First-principles data

- reaction Ni(dmap)2* → Ni(dmap)* + dmap* on Ni-terminated δ-Ni2Si(100) (axes b < a < c), dmap: 1-dimethylamino-2-propoxide: r²SCAN+rVV10//rev-vdW-DF2 (remark: the same calculation in rev-vdW-DF2 missed its lab check; DFT didn't follow the whole path) activation barrier from the adsorbed reactant 0.63 eV, energy of the transition state relative to the gas-phase reactant -2.41 eV
- reaction Ni(tmeda)Cl* → NiCl* + tmeda* on Si-terminated NiSi2(111), tmeda: tetramethylethylenediamine: rev-vdW-DF2 (remark: this method missed its lab check; the barrier may be far too high, as the path may not begin at the reactant's lowest pose) activation barrier from the adsorbed reactant 0.69 eV
- the reaction SiH(CH3)3* → Si(CH3)3* + H* on Ir(111) precovered with 11.6 F per nm², 1.03 nm² cell: r²SCAN+rVV10//rev-vdW-DF2 (remark: the same calculation in rev-vdW-DF2 missed its lab check on clean surfaces' barriers; an adsorbed state may be short-lived; the top lies below the separated reactants or products) activation barrier from the adsorbed reactant -0.15 eV
- the reaction CHCHCHCHCH* → CHCHCHCHC* + H* on Ru(0001): rev-vdW-DF2 (remark: this method missed its lab check) activation barrier from the adsorbed reactant 0.15 eV
- the reaction Al(N(CH3)2)F2* → AlF2* + N(CH3)2* on Al-terminated RuAl(100): optB88-vdW//rev-vdW-DF2 (remark: the same calculation in rev-vdW-DF2 missed its lab check) activation barrier from the adsorbed reactant 1.33 eV, energy of the transition state relative to the gas-phase reactant -1.71 eV
- SiH₂N(CH₃)₂(ads) → SiHN(CH₃)₂(ads) + H(ads) on Si-terminated tetragonal WSi₂(112): RPBE//rev-vdW-DF2 activation barrier from the adsorbed reactant 0.53 eV
- MoO₂Cl₂(ads) → MoO₂Cl(ads) + Cl(ads) on Mo(321) at a H precoverage of 10.8 nm⁻², 1.11 nm² cell: RPBE//rev-vdW-DF2 (remark: a pose with a barely broken bond is lower; an adsorbed state may be short-lived; it may split as it lands; the layer rearranges into a higher form than its reference, and a lower one may exist; the top lies below the separated reactants or products) activation barrier from the adsorbed reactant -0.04 eV
- decomposition step of surface-bound cyclic C(CHC)CCHCHCH to cyclic C(CHC)CCCHCH plus adsorbed H on Rh(211): r²SCAN+rVV10//rev-vdW-DF2 (remark: the same calculation in rev-vdW-DF2 missed its lab check; the slab's lower magnetic state isn't used) activation barrier from the adsorbed reactant 0.73 eV
- AlHI₂(a) → AlI₂(a) + H(a) on the Al-terminated (110) face of Al₃Ta: rev-vdW-DF2 (remark: this method missed its lab check; the top lies below the separated reactants or products) activation barrier from the adsorbed reactant 0.55 eV, energy of the transition state relative to the gas-phase reactant -1.99 eV
- NH₂(a) → NH(a) + H(a) on the Si-terminated (10-12) face of TaSi₂: optB88-vdW//rev-vdW-DF2 (remark: the same calculation in rev-vdW-DF2 missed its lab check; the surface itself rearranges) activation barrier from the adsorbed reactant 1.27 eV
- the reaction SiF2I* → SiFI* + F* on Si-terminated ZrSi2(021) (axes c < a < b): rev-vdW-DF2 (remark: this method missed its lab check) activation barrier from the adsorbed reactant 0.87 eV
- reaction Cu(cyclo[CCHCHCHCH])(P(CH3)3)* → Cu(P(CH3)3)* + cyclo[CCHCHCHCH]* on Cu(111): optB88-vdW//rev-vdW-DF2 (remark: the same calculation in rev-vdW-DF2 missed its lab check; the top lies below the separated reactants or products) activation barrier from the adsorbed reactant 0.67 eV